First-principles data

formula	system	functional	vertical position of F above the clean surface's outermost atoms [Å]	nearest-neighbor F–Al distance [Å]	shortest distance from this fluorine atom to another fluorine atom of the layer [Å]	Bader charge on F [e]
transition state for F penetration into the Al-terminated Al3Ti(110) surface	the weakest-bound atom of a 5.7 F atoms/nm² adlayer (4 per cell), others kept on the surface, between its most stable site within 2.15 Å below the surface and that 2.15–5 Å deep	rev-vdW-DF2	-2.53	1.81	4.05	-1.06